Simulation summary

| Crystal | System | Theory | Remark | Result |
|---|---|---|---|---|
| sphalerite zinc monoselenide | V_Se-V_Zn, lowest formation energy configuration for each q | DD-r2SCAN | not checked against measurements | lowest principal value of the elastic dipole (positive if it expands the crystal) (charge 0) -0.6 eV; middle principal value of the elastic dipole (positive if it expands the crystal) (charge 0) 1.8 eV; highest principal value of the elastic dipole (positive if it expands the crystal) (charge 0) 1.8 eV |
| gaseous POI2 | name: diiodooxophosphorus | G0W0@ωB97X-D3(BJ)//ωB97X-D3(BJ) | not checked against measurements | binding energy of occupied level 1 (counted from the highest, with levels of like energy grouped) 9.2 eV; binding energy of occupied level 2 (counted from the highest, with levels of like energy grouped) 10.1 eV; binding energy of occupied level 3 (counted from the highest, with levels of like energy grouped) 10.3 eV; binding energy of occupied level 4 (counted from the highest, with levels of like energy grouped) 10.5 eV; binding energy of occupied level 5 (counted from the highest, with levels of like energy grouped) 10.7 eV; binding energy of occupied level 6 (counted from the highest, with levels of like energy grouped) 10.9 eV |
| gaseous MoSF | name: fluorosulfidomolybdenum | G0W0@ωB97X-D3(BJ)//ωB97X-D3(BJ) | not checked against measurements | binding energy of occupied level 1 (counted from the highest, with levels of like energy grouped) 8.8 eV; binding energy of occupied level 2 (counted from the highest, with levels of like energy grouped) 9.8 eV; binding energy of occupied level 3 (counted from the highest, with levels of like energy grouped) 9.9 eV; binding energy of occupied level 4 (counted from the highest, with levels of like energy grouped) 10.5 eV; binding energy of occupied level 5 (counted from the highest, with levels of like energy grouped) 10.8 eV; binding energy of occupied level 6 (counted from the highest, with levels of like energy grouped) 11.0 eV |
| the aqueous cleavage of the Si-O bond of Si(OH)2F-OSi(OH)3 (a cluster model of SiO2) by F⁻ | 2 further explicit waters, etchant at 1 mol/L, associative path | PBE0-D3(BJ)/SMD//B3LYP-D4 | this method missed its lab check | Gibbs energy of the reactant complex relative to the separated reactants (25 °C) -28.5 kJ/mol; Gibbs energy of the first transition state relative to the separated reactants (Si-F forms, 25 °C) -2.7 kJ/mol; Gibbs energy of the intermediate relative to the separated reactants (adduct, 25 °C) -21.1 kJ/mol; Gibbs energy of the second transition state relative to the separated reactants (Si-O breaks, 25 °C) 36.1 kJ/mol; Gibbs energy of the product complex relative to the separated reactants (25 °C) -16.4 kJ/mol |